Relaxed structures from a DFT study of the Se vacancy at the perfect screw dislocation in ZnSe (F-43m)

They can include metastable forms and reference structures, such as a clean host or a free molecule. Learned potentials proposed many of the starting structures, and made any amorphous part.

The defect in the dipole's cell (Se287Zn288, charge +1, net moment 1 μB), relaxed in r2SCAN:
575
Lattice="21.2817 -19.6264 2.0022 20.5827 19.6264 -2.0039 0 0 16.0278" pbc="T T T"
Zn 30.033 10.248 -0.894
Se 13.776 9.357 -0.846
Se 16.077 12.63 -0.766
Zn 13.805 6.895 -0.692
Se 27.719 9.442 -0.658
Zn 16.093 10.171 -0.688
Zn 27.709 6.996 -0.571
Se 20.754 9.383 -0.553
Se 23.057 12.679 -0.554
Zn 18.391 13.448 -0.608
Zn 25.369 13.514 -0.607
Se 18.464 6.086 -0.497
Zn 23.061 10.223 -0.543
Se 18.368 15.905 -0.543
Se 25.417 6.153 -0.424
Zn 20.767 6.929 -0.428
Zn 20.675 16.737 -0.442
Zn 18.503 3.632 -0.285
Se 23.179 2.858 -0.166
Se 29.983 2.876 -0.183
Zn 25.471 3.707 -0.189
Se 20.59 19.188 -0.213
Se 21 -0.435 0.12
Zn 16.364 0.345 0.091
Se 14.097 -0.508 0.187
Zn 23.291 0.414 0.159
Zn 35.961 3.587 0.217
Se 27.957 -0.382 0.338
Se 33.767 2.609 0.313
Se 5.665 2.911 0.277
Se 18.745 -3.73 0.387
Zn 21.043 -2.884 0.353
Se 25.697 -3.661 0.453
Zn 30.262 0.437 0.463
Zn 14.11 -2.928 0.552
Zn 28.008 -2.843 0.574
Zn 7.937 3.788 0.562
Se 7.961 6.216 0.705
Se 30.377 -6.946 0.794
Se 32.68 -3.68 0.831
Zn 11.794 -6.162 0.923
Se 11.799 -3.727 0.946
Se 10.285 9.389 0.947
Zn 32.694 -6.14 0.967
Zn 10.306 6.931 1.059
Zn 31.128 7.054 1.099
Se 31.198 9.474 1.109
Zn 12.607 10.188 1.126
Se 9.457 -6.928 1.186
Zn 35.003 -2.931 1.229
Zn 14.911 13.424 1.227
Se 34.975 -0.495 1.337
Se 12.694 2.725 1.329
Se 14.971 6.055 1.348
Se 17.268 9.346 1.334
Zn 7.1 -2.853 1.42
Zn 19.577 10.182 1.437
Zn 26.546 10.261 1.36
Se 19.569 12.64 1.398
Se 26.55 12.715 1.377
Se 4.772 -3.653 1.515
Se 28.859 6.202 1.457
Zn 17.283 6.887 1.479
Se 24.239 9.421 1.46
Zn 21.879 13.474 1.452
Se 21.857 15.931 1.546
Zn 14.997 3.585 1.553
Se 21.947 6.123 1.594
Zn 24.245 6.968 1.574
Zn 37.249 0.346 1.701
Se 6.903 -0.378 1.782
Zn 2.293 0.423 1.845
Se 19.698 2.824 1.757
Zn 21.992 3.672 1.808
Zn 28.816 3.774 1.767
Se 26.577 2.872 1.878
Se 20.009 -16.807 2.149
Se 17.54 -0.471 2.118
Zn 12.804 0.29 2.1
Zn 19.823 0.381 2.095
Zn 22.307 -15.949 2.194
Se 24.461 -0.407 2.204
Zn 9.015 0.626 2.214
Se 37.16 2.774 2.182
Zn 26.755 0.432 2.285
Zn 4.483 3.731 2.288
Se 22.277 -13.503 2.417
Se 22.212 -3.696 2.376
Zn 17.574 -2.916 2.382
Zn 24.514 -2.859 2.429
Zn 17.626 -12.736 2.496
Zn 24.581 -12.65 2.487
Zn 19.928 -9.441 2.528
Se 19.923 -6.99 2.515
Zn 22.229 -6.147 2.505
Se 15.278 -3.758 2.547
Se 15.315 -13.593 2.638
Se 17.617 -10.285 2.6
Se 24.578 -10.201 2.555
Se 26.887 -6.917 2.618
Zn 15.284 -6.197 2.643
Se 29.195 -3.652 2.612
Se 31.508 -0.351 2.55
Se 9.152 3.001 2.59
Zn 26.889 -9.368 2.683
Zn 12.968 -9.433 2.835
Zn 29.209 -6.114 2.765
Zn 31.509 -2.818 2.78
Se 12.963 -6.993 2.898
Se 33.868 -6.979 3.001
Zn 10.651 -2.846 2.978
Se 32.365 6.22 3.039
Se 11.477 6.084 3.111
Zn 30.018 10.284 3.148
Zn 8.289 -6.087 3.226
Se 36.182 -3.752 3.239
Se 10.781 -0.448 3.243
Zn 11.533 3.625 3.23
Se 13.776 9.348 3.159
Se 16.091 12.598 3.239
Zn 33.796 0.431 3.295
Zn 13.803 6.888 3.314
Zn 16.098 10.146 3.318
Se 8.302 -3.627 3.369
Se 27.709 9.464 3.365
Zn 18.398 13.435 3.398
Zn 25.37 13.511 3.4
Zn 3.583 -2.859 3.544
Zn 38.485 -2.921 3.469
Zn 32.139 3.905 3.498
Se 18.468 6.088 3.512
Zn 27.687 7.023 3.47
Se 20.756 9.382 3.453
Zn 23.064 10.22 3.464
Se 23.057 12.677 3.451
Se 18.384 15.89 3.464
Se 16.213 2.782 3.616
Se 25.406 6.159 3.599
Zn 20.773 6.926 3.582
Zn 20.686 16.731 3.564
Se 38.427 -0.475 3.691
Zn 18.512 3.633 3.728
Se 3.465 -0.405 3.818
Zn 40.713 0.378 3.816
Zn 5.726 0.49 3.83
Se 29.987 2.895 3.794
Se 20.607 19.182 3.792
Se 23.147 2.853 3.857
Zn 25.423 3.713 3.855
Se 20.99 -0.439 4.13
Zn 16.367 0.347 4.1
Se 23.48 -16.764 4.181
Zn 18.863 -15.996 4.201
Se 14.099 -0.506 4.195
Zn 23.279 0.409 4.171
Zn 35.954 3.559 4.23
Se 27.951 -0.383 4.343
Se 5.662 2.911 4.28
Zn 21.109 -12.693 4.435
Se 18.741 -3.733 4.395
Zn 21.038 -2.887 4.361
Zn 30.245 0.456 4.423
Se 18.806 -13.548 4.466
Se 25.754 -13.454 4.49
Se 21.099 -10.244 4.525
Se 23.402 -6.948 4.52
Zn 18.756 -6.181 4.518
Se 25.696 -3.661 4.459
Se 33.757 2.579 4.488
Zn 16.455 -9.465 4.622
Zn 23.407 -9.4 4.553
Se 16.448 -7.02 4.634
Zn 25.711 -6.115 4.599
Zn 14.112 -2.925 4.56
Zn 28.009 -2.845 4.576
Zn 7.935 3.787 4.566
Zn 14.172 -12.731 4.698
Zn 28.059 -12.617 4.689
Se 28.062 -10.173 4.706
Se 7.959 6.214 4.711
Se 14.132 -10.284 4.8
Se 30.378 -6.947 4.8
Se 32.686 -3.682 4.831
Zn 30.394 -9.406 4.918
Zn 11.798 -6.156 4.935
Zn 32.697 -6.143 4.968
Se 11.801 -3.722 4.955
Se 10.283 9.384 4.953
Zn 10.305 6.927 5.066
Zn 31.151 7.027 5.091
Se 31.205 9.453 5.115
Zn 12.606 10.178 5.13
Se 9.453 -6.902 5.207
Zn 35.012 -2.942 5.227
Zn 14.921 13.382 5.226
Se 12.694 2.725 5.336
Se 17.266 9.345 5.349
Zn 7.1 -2.855 5.427
Se 34.988 -0.508 5.365
Se 14.969 6.054 5.356
Zn 19.577 10.178 5.444
Zn 26.542 10.266 5.388
Se 19.569 12.635 5.409
Se 26.547 12.72 5.392
Se 4.771 -3.655 5.521
Se 28.872 6.203 5.468
Zn 17.281 6.886 5.488
Se 24.237 9.423 5.475
Zn 21.879 13.472 5.459
Zn 14.996 3.585 5.559
Se 21.951 6.124 5.611
Zn 24.249 6.971 5.602
Se 21.859 15.928 5.556
Zn 37.256 0.333 5.716
Se 6.902 -0.378 5.787
Se 19.704 2.826 5.776
Zn 22 3.674 5.846
Zn 28.829 3.775 5.763
Zn 2.306 0.422 5.851
Se 26.589 2.874 5.89
Se 17.541 -0.471 6.128
Zn 12.804 0.291 6.107
Zn 19.825 0.383 6.108
Se 20.028 -16.81 6.183
Zn 22.318 -15.947 6.21
Se 24.459 -0.407 6.212
Zn 9.013 0.627 6.22
Se 37.141 2.767 6.223
Zn 26.751 0.433 6.29
Zn 4.492 3.732 6.297
Se 22.282 -13.501 6.426
Se 22.211 -3.696 6.383
Zn 17.575 -2.916 6.391
Zn 24.512 -2.858 6.434
Zn 17.629 -12.743 6.495
Zn 24.583 -12.649 6.494
Zn 19.928 -9.442 6.534
Se 19.922 -6.991 6.522
Zn 22.228 -6.147 6.511
Se 31.508 -0.356 6.54
Se 15.321 -13.609 6.634
Se 17.618 -10.29 6.606
Se 24.579 -10.2 6.563
Se 26.888 -6.916 6.624
Zn 15.284 -6.199 6.65
Se 15.279 -3.759 6.555
Se 29.199 -3.653 6.616
Se 9.151 3.002 6.595
Zn 26.89 -9.368 6.69
Zn 12.97 -9.441 6.838
Zn 29.211 -6.117 6.77
Zn 31.517 -2.832 6.781
Se 12.964 -6.999 6.904
Se 33.869 -6.99 7.004
Zn 10.65 -2.843 6.986
Se 32.392 6.196 7.033
Se 11.477 6.085 7.118
Zn 8.285 -6.079 7.248
Se 36.212 -3.799 7.215
Zn 11.533 3.626 7.237
Se 13.774 9.351 7.169
Zn 30.031 10.258 7.161
Se 10.78 -0.445 7.251
Zn 33.762 0.394 7.311
Zn 13.803 6.89 7.321
Zn 16.095 10.153 7.333
Se 16.083 12.609 7.266
Se 8.301 -3.62 7.381
Se 27.719 9.449 7.38
Zn 18.397 13.428 7.408
Zn 25.365 13.517 7.411
Zn 38.502 -2.939 7.473
Zn 32.145 3.888 7.496
Se 18.463 6.088 7.521
Zn 27.723 7.002 7.503
Se 20.751 9.384 7.462
Zn 23.058 10.225 7.473
Se 23.054 12.681 7.46
Se 18.382 15.884 7.479
Zn 3.584 -2.86 7.551
Se 16.208 2.782 7.623
Se 25.431 6.157 7.618
Zn 20.766 6.93 7.59
Zn 20.686 16.727 7.574
Se 38.457 -0.489 7.69
Zn 18.503 3.634 7.736
Se 3.469 -0.406 7.827
Zn 40.739 0.374 7.82
Zn 5.729 0.491 7.837
Se 30.001 2.886 7.795
Se 20.609 19.178 7.806
Se 23.201 2.864 7.882
Zn 25.499 3.712 7.907
Se 21.003 -0.432 8.139
Zn 16.365 0.346 8.107
Se 23.491 -16.765 8.194
Zn 18.85 -16 8.218
Se 14.097 -0.507 8.202
Zn 23.294 0.419 8.187
Se 5.667 2.911 8.289
Zn 35.955 3.586 8.261
Zn 21.11 -12.695 8.441
Se 18.746 -3.729 8.403
Zn 21.044 -2.882 8.37
Se 27.944 -0.39 8.35
Zn 30.225 0.449 8.386
Se 18.805 -13.551 8.473
Se 25.756 -13.453 8.499
Se 21.099 -10.245 8.532
Se 23.401 -6.948 8.526
Zn 18.758 -6.178 8.525
Se 25.693 -3.662 8.464
Zn 16.457 -9.466 8.626
Zn 23.407 -9.4 8.56
Se 16.451 -7.02 8.641
Zn 25.71 -6.116 8.605
Zn 14.11 -2.927 8.567
Zn 28.005 -2.853 8.576
Zn 7.939 3.788 8.575
Zn 14.192 -12.739 8.686
Zn 28.06 -12.618 8.697
Se 28.061 -10.174 8.714
Se 33.727 2.61 8.662
Se 7.961 6.216 8.719
Se 14.137 -10.29 8.804
Se 30.375 -6.953 8.806
Se 32.686 -3.701 8.835
Zn 30.394 -9.411 8.924
Zn 11.796 -6.159 8.938
Zn 32.696 -6.163 8.971
Se 11.8 -3.725 8.96
Se 10.285 9.389 8.962
Zn 10.307 6.931 9.073
Zn 31.219 6.981 9.13
Se 31.223 9.418 9.124
Zn 12.608 10.185 9.14
Se 9.457 -6.92 9.216
Zn 35.038 -3.041 9.188
Se 35.065 -0.596 9.245
Se 12.692 2.725 9.343
Zn 14.91 13.418 9.251
Zn 7.099 -2.85 9.437
Se 14.967 6.056 9.363
Se 17.265 9.347 9.36
Zn 26.54 10.269 9.387
Se 19.568 12.636 9.421
Se 26.546 12.721 9.396
Se 4.77 -3.65 9.531
Se 28.928 6.164 9.49
Zn 17.278 6.889 9.496
Se 24.234 9.427 9.478
Zn 19.575 10.18 9.454
Zn 21.878 13.472 9.469
Zn 14.993 3.586 9.566
Se 21.946 6.127 9.612
Zn 24.243 6.976 9.599
Se 21.858 15.928 9.568
Zn 37.307 0.311 9.713
Se 6.902 -0.375 9.797
Se 19.701 2.827 9.777
Zn 21.995 3.676 9.839
Zn 2.308 0.421 9.861
Se 26.726 2.895 9.937
Zn 29.04 3.727 9.904
Se 17.542 -0.47 10.134
Zn 12.803 0.29 10.114
Zn 19.826 0.384 10.113
Se 20.034 -16.814 10.19
Zn 22.324 -15.946 10.218
Se 24.488 -0.393 10.222
Zn 9.015 0.628 10.229
Se 37.151 2.744 10.212
Zn 26.783 0.453 10.319
Zn 4.495 3.733 10.305
Se 22.28 -13.501 10.434
Se 22.222 -3.689 10.39
Zn 17.576 -2.915 10.397
Zn 24.524 -2.846 10.444
Zn 17.634 -12.738 10.499
Zn 24.582 -12.65 10.503
Zn 19.931 -9.439 10.54
Se 19.927 -6.987 10.529
Zn 22.233 -6.141 10.519
Se 15.322 -13.593 10.649
Se 17.621 -10.287 10.612
Se 24.577 -10.201 10.57
Se 26.882 -6.921 10.632
Se 15.28 -3.759 10.561
Se 29.178 -3.67 10.621
Se 31.468 -0.409 10.554
Se 9.153 3.003 10.604
Zn 26.888 -9.372 10.698
Zn 15.285 -6.198 10.655
Zn 12.971 -9.437 10.837
Zn 29.205 -6.132 10.779
Zn 31.489 -2.887 10.786
Se 12.965 -6.997 10.908
Se 33.867 -6.981 11.016
Zn 10.65 -2.846 10.992
Se 32.455 6.041 11.035
Zn 32.899 3.573 11.128
Se 11.477 6.087 11.126
Zn 30.032 10.259 11.148
Zn 8.286 -6.082 11.249
Zn 33.779 -0.148 11.187
Zn 11.533 3.628 11.245
Se 13.774 9.355 11.177
Se 36.177 -3.749 11.261
Se 10.78 -0.447 11.258
Zn 13.803 6.894 11.329
Zn 16.093 10.161 11.34
Se 16.083 12.618 11.271
Se 8.301 -3.623 11.387
Se 27.717 9.45 11.373
Zn 18.397 13.434 11.419
Zn 25.366 13.516 11.417
Zn 38.494 -2.952 11.484
Se 18.462 6.089 11.527
Zn 27.714 7.005 11.465
Se 20.752 9.385 11.47
Zn 23.058 10.226 11.479
Se 23.055 12.681 11.468
Se 18.377 15.89 11.491
Zn 3.583 -2.858 11.561
Se 16.207 2.782 11.629
Se 25.422 6.158 11.606
Zn 20.765 6.931 11.594
Zn 20.683 16.728 11.583
Se 38.445 -0.498 11.707
Zn 18.503 3.635 11.739
Se 3.468 -0.406 11.838
Zn 40.735 0.369 11.831
Zn 5.728 0.492 11.847
Se 20.602 19.178 11.817
Se 23.186 2.861 11.868
Se 30.444 2.914 11.857
Zn 25.474 3.71 11.868
Se 21.004 -0.432 12.143
Zn 16.365 0.347 12.113
Se 23.494 -16.766 12.201
Zn 18.871 -15.998 12.225
Se 14.097 -0.507 12.209
Zn 23.295 0.417 12.187
Zn 35.949 3.668 12.167
Se 5.668 2.912 12.297
Se 18.747 -3.728 12.409
Zn 21.046 -2.881 12.375
Se 28.002 -0.362 12.355
Se 18.799 -13.552 12.483
Se 25.758 -13.452 12.506
Zn 21.108 -12.695 12.45
Se 21.098 -10.245 12.54
Se 23.405 -6.944 12.534
Zn 18.76 -6.176 12.531
Se 25.709 -3.65 12.473
Zn 30.298 0.498 12.478
Zn 16.465 -9.458 12.631
Zn 23.407 -9.397 12.568
Se 16.453 -7.014 12.647
Zn 25.715 -6.106 12.614
Zn 14.11 -2.927 12.573
Zn 28.022 -2.829 12.595
Zn 7.939 3.789 12.583
Zn 14.146 -12.694 12.682
Zn 28.062 -12.615 12.705
Se 28.064 -10.171 12.721
Se 7.962 6.218 12.726
Se 14.14 -10.262 12.809
Se 30.381 -6.944 12.816
Se 32.679 -3.675 12.85
Zn 30.397 -9.404 12.933
Zn 11.796 -6.161 12.945
Zn 32.702 -6.145 12.986
Se 11.8 -3.727 12.967
Zn 31.196 6.944 13.036
Se 10.287 9.392 12.969
Zn 10.308 6.934 13.081
Se 31.216 9.395 13.099
Zn 12.609 10.193 13.147
Se 9.457 -6.922 13.215
Zn 34.991 -2.891 13.227
Zn 14.904 13.453 13.24
Se 34.93 -0.384 13.305
Zn 7.099 -2.852 13.443
Se 12.692 2.725 13.35
Se 14.968 6.057 13.37
Se 17.265 9.35 13.364
Zn 26.542 10.264 13.385
Se 19.569 12.639 13.429
Se 26.548 12.717 13.4
Se 4.77 -3.651 13.538
Se 28.902 6.162 13.45
Zn 17.279 6.89 13.502
Se 24.235 9.425 13.482
Zn 19.576 10.182 13.462
Zn 21.878 13.474 13.477
Zn 14.993 3.586 13.573
Se 21.945 6.125 13.615
Zn 24.242 6.973 13.594
Se 21.857 15.93 13.575
Zn 37.275 0.374 13.683
Zn 28.98 3.725 13.715
Se 6.902 -0.376 13.805
Se 19.699 2.825 13.779
Zn 21.992 3.675 13.834
Zn 2.302 0.42 13.869
Se 26.683 2.881 13.873
Se 17.541 -0.471 14.14
Zn 12.803 0.29 14.12
Zn 19.825 0.382 14.117
Se 37.082 2.792 14.143
Se 20.037 -16.819 14.194
Zn 22.328 -15.947 14.224
Se 24.484 -0.398 14.222
Zn 9.014 0.628 14.237
Zn 26.781 0.441 14.301
Zn 4.493 3.732 14.312
Se 22.28 -13.502 14.44
Se 22.22 -3.691 14.396
Zn 17.574 -2.917 14.403
Zn 24.522 -2.851 14.449
Zn 17.629 -12.736 14.513
Zn 24.583 -12.649 14.509
Zn 19.929 -9.441 14.549
Se 19.925 -6.989 14.536
Zn 22.232 -6.144 14.526
Se 17.615 -10.286 14.621
Se 24.578 -10.2 14.576
Se 26.887 -6.916 14.638
Se 15.278 -3.76 14.567
Se 29.192 -3.655 14.634
Se 31.489 -0.368 14.582
Se 9.153 3.003 14.612
Se 15.285 -13.556 14.653
Zn 26.889 -9.368 14.704
Zn 15.282 -6.201 14.662
Zn 12.96 -9.443 14.847
Zn 29.208 -6.117 14.787
Zn 31.503 -2.834 14.81
Se 12.961 -7.001 14.917
Se 33.868 -6.971 15.025
Zn 10.65 -2.846 14.998
Se 11.479 6.088 15.133
Se 32.352 6.257 15.081
Se 36.163 -3.709 15.243
Zn 8.287 -6.083 15.251
Se 10.78 -0.448 15.264
Zn 33.735 0.406 15.334
Zn 11.534 3.628 15.252
Se 8.302 -3.625 15.392
Zn 38.479 -2.909 15.483
Zn 32.081 3.962 15.546
Zn 3.582 -2.859 15.568
Se 16.207 2.781 15.634
Se 38.408 -0.458 15.691
Se 3.465 -0.406 15.846
Zn 40.706 0.38 15.831
Zn 5.726 0.491 15.854
Se 23.492 -16.767 16.208
Zn 18.826 -15.995 16.197
Se 18.794 -13.551 16.488
Se 25.756 -13.453 16.512
Zn 21.104 -12.698 16.455
Se 21.096 -10.247 16.546
Se 23.402 -6.949 16.54
Zn 18.758 -6.178 16.538
Zn 16.456 -9.461 16.643
Zn 23.405 -9.401 16.574
Zn 25.711 -6.115 16.621
Zn 14.155 -12.714 16.744
Zn 28.061 -12.615 16.711
Se 28.063 -10.171 16.727
Se 16.449 -7.016 16.655
Se 14.131 -10.27 16.822
Zn 30.395 -9.404 16.94
